DFT (LDA) predicts that SrCa₂Si (space group P4/mmm) (at the lattice parameters of SrCa₂Ga) has a mean density of states in a window of roughly ±0.2 eV centred on EF of 0.884 states/eV per atom and a mean Fermi velocity ⟨vF⟩ of 3.400 10⁵ m/s.
SevenNet-0+D3(BJ) (machine-learned potential) predicts that As₂OSeS (space group P1) has an average volume per atom of 20.6 Å^3/atom.
DFT-HSE06 predicts that InAg2Sb (space group Pmmm) (remark: doubtful) has a mean Fermi velocity ⟨vF⟩ of 9.729 10⁵ m/s.
optB88-vdW predicts that In₂Ga₂AsP₂Sb (space group P2) ((100) in-plane biaxial strain of +2%) has a computed bandgap energy of 0.00 eV.
PBEsol on HSE06 bands + spin-orbit coupling predicts that Ga₂BAs₃ (space group I-4m2) has a hole mobility in the ab plane at 300 K of 1302 cm² V⁻¹ s⁻¹, a hole mobility μh along [001] at 300 K of 972.2 cm² V⁻¹ s⁻¹, a hole mobility at 300 K averaged over directions in the strained plane of 1302 cm² V⁻¹ s⁻¹ and a component of the hole mobility tensor normal to the strained plane at 300 K of 972.2 cm² V⁻¹ s⁻¹.
Tersoff (force field) predicts that ordered Si₀.₅Ge₀.₅ (space group Imm2) (-2.4% (001) biaxial strain, out-of-plane dimension fixed) has a strain energy Es of 17.33 meV atom⁻¹ and a ⟨σ∥⟩ (tension positive) of -5.359 GPa.
HISS predicts that NaLiO (space group F-43m) has a computed minimum direct band gap of 5.673 eV.
DFT-r2SCAN predicts that AlInGa₂As₃Sb (space group Amm2) has a ρ_calc of 5.063 g cm⁻³, a mean distance to the closest neighbouring atom of 2.529 Å, a unit-cell parameter a of 4.158 Å, a lattice constant b of 8.367 Å, a lattice constant c of 11.84 Å and an In–neighbour distance averaged over the 4 closest atoms of 2.649 Å.
DFT-HSE06 gives Sr₆S₅Te (space group C2/m) a lowest zone-center optical phonon frequency (negative if imaginary) of 78.84 cm-1.
r2SCAN0 predicts that ordered InAs₀.₈Sb₀.₂ (space group I-4) has a computed bandgap energy of 1.07 eV.
DFT-PBEsol predicts that BaMg2H6 (space group P4/mmm) has an average volume per atom of 13.5 Å^3/atom.
BLYP gives La2Ir (space group Pnnm) a mean density of states in a window of roughly ±0.4 eV centred on EF of 0.987 states/eV per atom.
DFT-r2SCAN gives BeO (space group Pm-3n) a lowest zone-center optical phonon frequency (negative if imaginary) of 334.7 cm-1, a directionally averaged lattice thermal conductivity κL at 300 K of 62.53 W m⁻¹ K⁻¹ and a lattice thermal conductivity (κxx + κyy + κzz)/3 at 300 K with one isotope per element of 62.66 W m⁻¹ K⁻¹. When BeO (P63mc) is measured, the thermal conductivity is 270 W/(m K) (ceramic, 298 to 573 K).
mBEEF gives LiScCuAl (space group F-43m) (at the lattice parameters of LiScAuAl) a mean density of states in a window of roughly ±0.2 eV centred on EF of 0.182 states/eV per atom and a mean Fermi velocity ⟨vF⟩ of 3.363 10⁵ m/s.
rVV10 predicts that BiSb₃Te₆ (space group Cm) has an E_f of -0.13 eV/atom.
PET-MAD-S 1.6 (machine-learned potential) gives HfRu₂P₂ (space group I4/mmm) a lowest zone-center optical phonon frequency (negative if imaginary) of 80.09 cm-1.
DFT-r2SCAN gives CaInICl2 (space group Cmc21) a ρ_calc of 3.572 g cm⁻³, a mean distance to the closest neighbouring atom of 2.897 Å, a unit-cell parameter a of 4.303 Å, a lattice constant b of 14.69 Å, a lattice constant c of 10.38 Å and a Cl–neighbour distance averaged over the 2 closest atoms of 2.743 Å.
DFT-PBEsol predicts that BeCd₂S₂Se (space group Imm2) has a K0 of 66 GPa.
MACE-MPA-0 (machine-learned potential) gives Mg2CdZnSe4 (space group R3m) a Hill shear modulus of 30.52 GPa, a polycrystalline Young's modulus (Hill) of 78.83 GPa, a C11 of 102.8 GPa, a C12 of 46.53 GPa, a C13 of 39.37 GPa and a C33 of 110.4 GPa.
rVV10 gives Zr₂Ti₂GeSi (space group P4mm) ((001) in-plane biaxial strain of +1%) a mean density of states in a window of roughly ±0.2 eV centred on EF of 0.915 states/eV per atom, a strain energy Es of 2.697 meV atom⁻¹ and a ⟨σ∥⟩ (tension positive) of 2.410 GPa.
DFT-r2SCAN gives TaTiMo₂Si₄ (space group Pm) a mean distance between the tantalum site and the 7 closest atoms of 2.633 Å.
DFT-HSE06 predicts that ZnSc2In (space group Cmcm) has a lowest zone-center optical phonon frequency (negative if imaginary) of 55.11 cm-1.
DFT-PBEsol gives HfScCu (space group P4/nmm) a mean density of states in a window of roughly ±0.2 eV centred on EF of 1.246 states/eV per atom, a Hill shear modulus of 43.43 GPa, a polycrystalline Young's modulus (Hill) of 113.3 GPa, a C11 of 156.2 GPa, a C12 of 52.21 GPa and a C13 of 78.23 GPa.
DFT-HSE06 predicts that Sc2InN3 (space group Immm) (+1.6% biaxial strain in the (010) plane) has a computed minimum direct band gap of 2.774 eV.
AM05 predicts that Ba₂CuAgCd₂S₅ (space group Cm) (remark: doubtful: it includes the strain energy of another functional's geometry) has an E_f of -0.98 eV/atom.
PBEsol+DMFT predicts that FeCo₃Pd₂ (space group P2/m) (at the lattice parameters of FeCo₃Ni₂) has a computed bandgap energy of 0.00 eV.
DFT-r2SCAN gives ZrSiC₂ (space group R3m) a unit-cell parameter a of 3.315 Å, a lattice constant c of 33.64 Å, a ρ_calc of 4.462 g cm⁻³ and a mean distance to the closest neighbouring atom of 1.988 Å.
DFT-PBEsol gives InGa2 (space group I4/mmm) a mean density of states in a window of roughly ±0.2 eV centred on EF of 0.373 states/eV per atom, a mean Fermi velocity ⟨vF⟩ of 11.86 10⁵ m/s, a direction-averaged ωp of 10.79 eV, a Drude ħω_p (ab-plane component) of 11.14 eV, a ħω_p,c of 10.06 eV and a ρ × λ (directional average) of 6.565 10⁻¹⁶ Ω m².
DFT-PBEsol predicts that BaMgAg₂V₂O₈ (space group P-3) (uniaxial [1-100] strain of +0.75%) has a strain energy Es of 0.222 meV atom⁻¹ and an applied uniaxial stress (σ > 0 for tension) of 0.714 GPa.
DFT-r2SCAN gives LiRhF₄ (space group Cmmm) (uniaxially strained by +2.4% along [010], zero transverse strain) a strain energy Es of 1.096 meV atom⁻¹ and an applied uniaxial stress (σ > 0 for tension) of 1.225 GPa.
DFT-r2SCAN gives BaSnHgO2Cl2 (space group Cm) a K0 of 33 GPa.
DFT-HSE06 predicts that Ru₂IrSi₃ (space group P4/mmm) (remark: doubtful: it includes the strain energy of another functional's geometry) has an E_f of -0.66 eV/atom.